Calculated properties

Crystal & Symmetry & System & Theory & Remark & Result \\
\hline
CrN & I4/mmm & -2.4% biaxial strain in the (001) plane & MACE-MPA-0 (machine-learned potential) & - & energy difference ΔE with respect to the unstrained lattice 13.77 meV/atom; half-trace of the in-plane stress tensor (compression negative) -12.26 GPa \\
orthorhombic MnCoNi2 & Pmmm, #47 & -3.6% strain along the [100] axis, no transverse cell relaxation & PET-OMat-S (machine-learned potential) & - & energy difference ΔE with respect to the unstrained lattice 9.476 meV/atom; σ_uniaxial (tensile > 0) -7.288 GPa \\
monoclinic NiFe & P2/m, #10 & +2.25% shear deformation between [100] and [010] & MACE-MPA-0 (machine-learned potential) & - & energy difference ΔE with respect to the unstrained lattice 1.551 meV/atom; shearing stress (τ) 1.933 GPa \\
orthorhombic In2TeS & Fmmm, #69 & (100)-plane biaxial strain: -2% & r2SCAN & - & energy difference ΔE with respect to the unstrained lattice 3.617 meV/atom; half-trace of the in-plane stress tensor (compression negative) -0.957 GPa \\
tetragonal hafnium silicon selenide & P4/nmm, #129 & (001)-plane biaxial strain: -2% & PBEsol & doubtful & energy difference ΔE with respect to the unstrained lattice 10.81 meV/atom \\
anatase-type SnO2 & I41/amd & -1.5% biaxial strain in the (100) plane & PET-OMAD-S (machine-learned potential) & - & energy difference ΔE with respect to the unstrained lattice 6.070 meV/atom; half-trace of the in-plane stress tensor (compression negative) -4.880 GPa \\
monoclinic CoCrGe2 & P21, #4 & -3% axial strain in the [001] direction & PET-OMat-S (machine-learned potential) & - & energy difference ΔE with respect to the unstrained lattice 6.796 meV/atom; σ_uniaxial (tensile > 0) -5.715 GPa \\
orthorhombic CdZn3S2Te2 & Cmm2, #35 & (010)-plane biaxial strain: -2% & PET-MAD-S 1.6 (machine-learned potential) & - & energy difference ΔE with respect to the unstrained lattice 5.878 meV/atom; half-trace of the in-plane stress tensor (compression negative) -1.863 GPa \\
Al7As4Sb3 & R3m & -4.5% biaxial strain in the (0001) plane & rev-vdW-DF2 & - & energy difference ΔE with respect to the unstrained lattice 46.96 meV/atom; half-trace of the in-plane stress tensor (compression negative) -6.795 GPa \\
Cu3Se2 & Cmm2 & -1.2% biaxial strain in the (001) plane & PET-MAD-S 1.6 (machine-learned potential) & - & energy difference ΔE with respect to the unstrained lattice 1.281 meV/atom; half-trace of the in-plane stress tensor (compression negative) -0.981 GPa \\
alpha-silicon nitride & P31c, #159 & (0001)-plane biaxial strain: -2.4% & PBEsol & - & energy difference ΔE with respect to the unstrained lattice 18.16 meV/atom; half-trace of the in-plane stress tensor (compression negative) -11.66 GPa \\
Hf2ZrTiO8 & Cm & +1.5% uniaxial strain along [001] & PET-OMat-S (machine-learned potential) & - & energy difference ΔE with respect to the unstrained lattice 2.368 meV/atom; σ_uniaxial (tensile > 0) 3.667 GPa \\